Simulation summary

When LaYAl2O6 (R32) (-0.5% biaxial strain parallel to (0001)) is calculated with PBE, the V/N is 11 Å^3/atom.
We ran LDA on CdZnSeTe (R3m) (+2.4% biaxial strain in the (10-10) plane) and found that its total energy per atom referenced to zero strain is 8.115 meV atom⁻¹ and its average in-plane stress (tensile positive) is 1.984 GPa.
We ran PBEsol on Sr2TiSnO6 (I4/m) (-0.5% biaxial strain parallel to (001)) and found that its V/N is 12 Å^3/atom.
We ran PBE+U on SrCaTi2O6 (P4mm) (remark: doubtful) and found that its CBM effective mass is 0.64 m0.